crystal & symmetry & case & method & remark & A_iso(⁶⁹Ga) [MHz] & axial hyperfine coupling constant b of ⁶⁹Ga (with A∥ = a + 2b) [MHz] \\
\hline
beta-gallium(III) oxide & C2/m, No. 12 & Zn dopant on a Ga site (ZnGa), charge +1, spin 1, on the Ga site with 4 O at a mean 1.84 Å, about Cs symmetry, nucleus: Ga with 4 O at 1.81 to 1.91 Å, 1.91 Å from the atom with the most spin, mean of 2 alike & r2SCAN on HSE06 geometries & the isotropic part lacks core polarization; in a test radical the isotropic part was over 25% off the all-electron value & -32.5 & 0.53 \\
zinc-blende GaAs & F-43m & Cl on As's site, charge +1, spin 1/2, about C3v symmetry, nucleus: Ga with 4 As at 2.45 Å, 4.0 Å from the atom with the most spin, mean of 3 alike & DD-PBE0 on HSE06 geometries & this charge is never the stable one; the isotropic part lacks core polarization & 164 & 4.85 \\
wurtzite gallium(III) nitride & - & complex formed by a B dopant on a Ga site and a native N interstitial (B_Ga–N_i), charge 0, spin 1/2, about Cs symmetry, nucleus: Ga with 5 N at 1.98 to 2.17 Å, 2.17 Å from the atom with the most spin & r2SCAN on HSE06 geometries & the isotropic part lacks core polarization; in a test radical the isotropic part was over 25% off the all-electron value & -24.7 & -1.37 \\
α-quartz silicon dioxide & P3221, No. 154 & complex formed by a Ga dopant on a Si site and a P dopant on a Si site (GaSi–PSi), charge -1, spin 1/2, about C1 symmetry, nucleus: Ga with 4 O at 1.79 to 1.83 Å, part of the defect, 3.14 Å from the atom with the most spin & DD-PBE0 on HSE06 geometries & this charge is never the stable one; the isotropic part lacks core polarization & -4.99 & 0.27 \\